DFT results

According to r2SCAN, BaSr (#187) has a formation energy from the elements of 0.03 eV/atom. According to PBEsol, Co2CuAl (#69) (remark: doubtful: it relaxed to a cell whose proportions differ from the given one's by over 8%) has a volume per atom of 11.2 Å³ per atom. At the PBEsol level, AuAlS2 (I-42d) shows a formation energy from the elements of -0.61 eV/atom. At the PBEsol level, K5AuBr4 (C2/m) (on the lattice of K5AuCl4) shows a lowest Γ-point phonon frequency excluding acoustic modes (imaginary reported as negative) of 38.20 cm-1, a direction-averaged optical dielectric constant of 3.058 and an isotropically averaged refractive index n(λ → ∞) of 1.749. At the MACE-MPA-0+D3(BJ) (machine-learned potential) level, thortveitite-type Sc2Si2O7 (uniaxially strained by +1% along [001]) shows an E_strain of 0.593 meV per atom and a uniaxial stress (tension positive) of 1.631 GPa. According to r2SCAN, CuAuSn (I4/mmm) (+1% biaxial strain in the (001) plane) has an ε_zz (z normal to the (001) plane) of -1.143 %. According to PBEsol, Ga5N3As2 (#160) (+2% biaxial strain parallel to (10-10), zero out-of-plane strain) (remark: without LO-TO splitting) has an ω_max(Γ) of 600 cm-1. At the HSE06 level, Ru2RhAl (P2/m) (remark: doubtful: it includes the strain energy of another functional's geometry) shows a formation energy from the elements of -0.28 eV/atom. At the r2SCAN level, LaCo2B2 (#139) shows a volume per atom of 13.2 Å³ per atom. According to LDA, MgCdO2 (#160) (pressure: 4 GPa) (remark: doubtful) has a static dielectric constant of 8.0. At the r2SCAN level, Fe2Al3 (#164) shows a net magnetic moment μ of 0.00 μB/atom. According to PBEsol, Hf3CuAl3Si2 (P-62m) has an elastic stiffness c33 of 220.9 GPa, an elastic stiffness c44 of 111.9 GPa, a VRH Poisson's ratio of 0.263, an isotropic aggregate V_P of 5.387 km/s, a transverse wave speed c_T in a polycrystalline solid of 3.054 km/s and a Debye temperature from elastic constants of 401.9 K. According to r2SCAN, Pd2Cu2Zn (I4/mmm) (on the lattice of Pd2Au2Zn) has a lowest Γ-point phonon frequency excluding acoustic modes (imaginary reported as negative) of 60.45 cm-1. According to HSE06, ScGaWO6 (#163) has a mass per unit volume of 6.748 g cm⁻³, an average nearest-neighbour interatomic distance of 1.943 Å, a lattice parameter along the a axis of 5.099 Å, a cell parameter along the c axis of 8.621 Å and an average distance from Ga to its 6 nearest neighbors of 2.031 Å. According to r2SCAN, CrSnO2 (P63/mmc) has a volume per atom of 13.3 Å³ per atom. According to Stillinger-Weber (force field), Cd4Zn2Se5Te (#156) (pressure: 2 GPa) (remark: without LO-TO splitting) has an ω_max(Γ) of 322 cm-1. According to HSE06+BSE, Sr2AlNbO6 (#87) has an electron–hole binding energy of the lowest direct excitonic state of 0.749 eV and an index of refraction at 589 nm (excitons included) of 2.193. At the r2SCAN level, Ga3In2S2 (#166) shows a volume per atom of 20.5 Å³ per atom. According to optB88-vdW, SrHfO3 (#63) (biaxial ε_∥ = -1.5%, (001) plane) has an E_strain of 5.768 meV per atom and a direction-averaged in-plane stress σ_ip (positive for tension) of -4.576 GPa. At the PBEsol level, Cd4ZnS4Te (#119) shows a lowest Γ-point phonon frequency excluding acoustic modes (imaginary reported as negative) of 28.27 cm-1, a κ_l,avg (300 K) of 3.522 W/(m·K), a 300 K lattice thermal conductivity (LTC) transverse to the c axis of 4.269 W/(m·K) and a Tr(κ_L)/3 at room temperature with zero isotopic mass variance of 3.604 W/(m·K). According to PET-OMAD-S (machine-learned potential), Si3Ge3N8 (#9) has a formation energy from the elements of -0.73 eV/atom. At the r2SCAN+D3(BJ) level, NOClF4 (#108) (pressure: 3 GPa) (remark: without LO-TO splitting) shows an ω_max(Γ) of 2295 cm-1. At the r2SCAN50 level, Mg2HfO4 (#12) (biaxial ε_∥ = -0.75%, (100) plane) shows a calculated E_g^dir of 8.804 eV. At the EAM (force field) level, ZrPd2Ag (#139) shows an elastic stiffness c44 of 61.85 GPa, a VRH Poisson's ratio of 0.401, an isotropic aggregate V_P of 4.353 km/s, a transverse wave speed c_T in a polycrystalline solid of 1.769 km/s and a Debye temperature from elastic constants of 229.5 K. According to PET-OMat-S (machine-learned potential), AlB2As2Sb (#156) has a highest Γ-point phonon frequency of the simulation cell of 614.3 cm-1. According to PBEsol, Eu2PdCuP2 (#187) (in the unit cell of Ca2PdCuP2) has a calculated band gap E_g of 0.00 eV. At the r2SCAN level, In4AlSb5 (I-4) shows a lattice parameter along the a axis of 10.23 Å, a cell parameter along the c axis of 6.477 Å, a mass per unit volume of 5.359 g cm⁻³, an average nearest-neighbour interatomic distance of 2.756 Å and an average distance from Sb to its 4 nearest neighbors of 2.805 Å. According to LDA, Al3PAs2 (I-4m2) (remark: doubtful: it includes the strain energy of another functional's geometry) has a formation energy from the elements of -0.53 eV/atom. At the PBEsol+DMFT level, MnNi7 (#225) (-2.25% biaxial strain parallel to (001), zero out-of-plane strain) shows a calculated band gap E_g of 0.00 eV. According to rVV10+SOC, BaPb2Te3 (#164) (remark: without LO-TO splitting) has an ω_max(Γ) of 115 cm-1. According to r2SCAN+rVV10, Co2Si (#189) has a DOS within ~0.2 eV of E_F of 0.218 states/eV per atom, a spin polarization ratio near the Fermi energy of 1.58 % and a largest atomic spin magnetic moment of 1.397 Bohr magnetons. According to LDA, CaCdBr2 (#166) has a volume per atom of 35.2 Å³ per atom.